Si dangling bond back-bonded to three O atoms near the interface of SiO2 on Si0.5Ge0.5(001) strained to Si, 3.6 Å into the amorphous SiO2 from interface 2, total charge 0, reaction: Si-H + NH3 → Si-NH2 + H2 | DFT-HSE06 (remark: one path at one site in one model; an end point may not be fully relaxed; not checked against measurements) | transition-state energy ETS referenced to the isolated neutral passivated dangling bond and NH3(g): 1.61 eV